[r2SCAN0] BeO [I4/m] (remark: doubtful: it includes the strain energy of another functional's geometry): ΔE relative to the ZB phase = 97.20 meV atom⁻¹
[DFT-r2SCAN] LiAg intermetallic [Fd-3m]: computed bandgap energy = 0.00 eV
[HSE12s+SOC] BaPt2Ni intermetallic [R-3m]: density of states N(E) averaged over approximately EF ± 0.2 eV = 0.415 states/eV per atom, average vF = 3.811 10⁵ m/s
[DFT-HSE06] Ta3Ge2Si4 [C222]: atomic volume = 14.9 Å³/atom
[DFT-r2SCAN] Ag4HF3 [Pm-3m]: density = 7.161 g/cm3, ⟨dNN⟩ = 2.421 angstrom, lattice parameter along the a axis = 4.842 angstrom, Ag-site bond length averaged over the 6 nearest neighbours = 2.421 angstrom
[r2SCAN+SOC] titanium lithium boride (TiLiB) [Cmcm]: density of states N(E) averaged over approximately EF ± 0.2 eV = 0.569 states/eV per atom
[HLE16] SrNiSeO6 [P312]: direction-averaged hole mass mh (harmonic mean) = 3.716 mₑ
[DFT-r2SCAN] Ba6HfO8 [Fm-3m], at 1 GPa: static relative permittivity = 22.1
[DFT-r2SCAN] LaAgGa2Al intermetallic [Imm2]: dimensionless electron–phonon coupling λel-ph = 0.309, electron mean free path (EMFP) at room temperature = 10.90 nm
[DFT-PBEsol] potassium silver gold fluoride (K3Ag2AuF6) [C2/m]: atomic volume = 21.2 Å³/atom
[MACE-MPA-0 (machine-learned potential)] LaFe2Ge2 [I4/mmm], +1.6% uniaxial strain along [100] (remark: without LO-TO splitting): highest phonon wavenumber at q = 0 (without LO–TO splitting) = 256 cm-1
[DFT-r2SCAN] YAu2Tl intermetallic [Fm-3m] (remark: without LO-TO splitting): highest phonon wavenumber at q = 0 (without LO–TO splitting) = 123 cm-1